Calculated properties

- SnSiGe2 [P63mc], +0.8% biaxial strain in the (0001) plane: MACE-MPA-0 (machine-learned potential) energy relative to the unstrained cell 1.234 meV/atom, mean in-plane stress, positive in tension 0.954 GPa
- CdTe, +2.4% axial strain along [111] at fixed cross-section: r²SCAN energy relative to the unstrained cell 3.676 meV/atom, uniaxial stress, positive in tension 1.565 GPa
- příbramite (CuSbSe2), biaxially strained by +1.2% in the (010) plane: PBE energy relative to the unstrained cell 1.447 meV/atom, mean in-plane stress, positive in tension 0.808 GPa
- trigonal V3Nb2HfN6 [P3m1, no. 156], +2% [11-20] uniaxial strain: SevenNet-0 (machine-learned potential) energy relative to the unstrained cell -14.03 meV/atom, uniaxial stress, positive in tension 3.447 GPa
- monoclinic GaInAs2 [Cm, no. 8], biaxially strained by -3% in the (001) plane: PET-MAD-S 1.6 (machine-learned potential) energy relative to the unstrained cell 17.81 meV/atom, mean in-plane stress, positive in tension -3.824 GPa
- orthorhombic Al4Pd3Ag3La2 [Amm2, no. 38], biaxially strained by -0.8% in the (100) plane: PET-MAD-S 1.6 (machine-learned potential) energy relative to the unstrained cell 1.264 meV/atom, mean in-plane stress, positive in tension -1.287 GPa
- trigonal ZnHg2S2Se [P3m1, no. 156], -1% [1-100] uniaxial strain: PBE energy relative to the unstrained cell 0.327 meV/atom, uniaxial stress, positive in tension -0.423 GPa
- tetragonal Ga3Ni9C [P4/mmm, no. 123], biaxially strained by -1.5% in the (001) plane: PET-OMat-S (machine-learned potential) energy relative to the unstrained cell 3.743 meV/atom, mean in-plane stress, positive in tension -3.638 GPa